Calculated properties

r²SCAN shifted to the HSE06 gap run on Ce1 Mg4 N4 (C2/m) finished: refractive index n for 589 nm light polarised at 25° to the c axis = 2.64, refractive index at 589 nm for light polarized at 58° to a = 2.73, refractive index n_b at 589 nm = 2.78
r²SCAN+U+rVV10 shifted to the HSE06 gap run on Ag1 Br6 K1 V1 (C2) finished: refractive index at 589 nm for light polarized at 29° to a = 1.72, refractive index n_b at 589 nm = 3.14, refractive index n for 589 nm light polarised at 34° to the c axis = 2.45
r²SCAN+rVV10 shifted to the HSE06 gap run on Cr1 P1 S1 Se3 (C2/m) finished: index of refraction for c-polarized light (589 nm) = 2.82, refractive index n_b at 589 nm = 3.54, a-axis refractive index at 589 nm = 3.73
r²SCAN shifted to the HSE06 gap run on Co1 Ge1 (Pnma) finished: a-axis refractive index at 589 nm = 5.32, refractive index n_b at 589 nm = 7.45, index of refraction for c-polarized light (589 nm) = 7.09
r²SCAN+rVV10 shifted to the HSE06 gap run on C18H30N12NiO8S6 (P-1) finished: refractive index at 589 nm for light polarized at 26° to a = 1.68, refractive index n for 589 nm light polarised at 14° to the c axis = 1.84, refractive index n at 33° from [010] (λ = 589 nm) = 2.10
r²SCAN+rVV10 shifted to the HSE06 gap run on Li3 Se8 U1 Y3 (R-3m) finished: ordinary index n_o at 589 nm (E ⊥ c) = 2.61, index of refraction for c-polarized light (589 nm) = 2.42
r²SCAN+rVV10 shifted to the HSE06 gap run on Mg(HSeO₃)₂·4H₂O (C2/c) finished: refractive index n_b at 589 nm = 1.58, refractive index at 589 nm for light polarized at 22° to a = 1.61, refractive index n for 589 nm light polarised at 15° to the c axis = 1.65
r²SCAN shifted to the HSE06 gap run on Cs1 Mo2 O8 Y1 (P2/c) finished: refractive index n for 589 nm light polarised at 11° to the c axis = 1.99, refractive index n_b at 589 nm = 2.01, refractive index at 589 nm for light polarized at 14° to a = 2.01
r²SCAN shifted to the HSE06 gap run on F4 Na1 Np1 (I4₁/amd) finished: ordinary index n_o at 589 nm (E ⊥ c) = 1.55, index of refraction for c-polarized light (589 nm) = 1.60
r²SCAN+rVV10 shifted to the HSE06 gap run on Cs1 O1 Rb1 S1 Se1 Si1 (C2/m) finished: refractive index n_b at 589 nm = 1.78, refractive index n for 589 nm light polarised at 53° to the c axis = 1.84, refractive index at 589 nm for light polarized at 14° to a = 1.98
r²SCAN shifted to the HSE06 gap run on Na2 O7 Sr1 Ta2 (I4/mmm) finished: ordinary index n_o at 589 nm (E ⊥ c) = 1.95, index of refraction for c-polarized light (589 nm) = 2.00
r²SCAN shifted to the HSE06 gap run on F1 Gd1 Se1 (P4/nmm) finished: ordinary index n_o at 589 nm (E ⊥ c) = 2.86, index of refraction for c-polarized light (589 nm) = 2.51
r²SCAN+U shifted to the HSE06 gap run on NaUO2(CO3) (Pmn21) finished: a-axis refractive index at 589 nm = 1.68, refractive index n_b at 589 nm = 1.64, index of refraction for c-polarized light (589 nm) = 1.77
r²SCAN+rVV10 shifted to the HSE06 gap run on Sr2GaAsSe5 (Cmc21) finished: a-axis refractive index at 589 nm = 3.67, refractive index n_b at 589 nm = 3.00, index of refraction for c-polarized light (589 nm) = 3.42
r²SCAN+rVV10 shifted to the HSE06 gap run on C₄H₁₂CuN₈ (P-1) finished: refractive index n at 57° from [010] (λ = 589 nm) = 1.62, refractive index n for 589 nm light polarised at 29° to the c axis = 1.88, refractive index at 589 nm for light polarized at 32° to a = 1.96
r²SCAN shifted to the HSE06 gap run on Na3Y3PdO8 (R-3m) finished: ordinary index n_o at 589 nm (E ⊥ c) = 2.08, index of refraction for c-polarized light (589 nm) = 1.89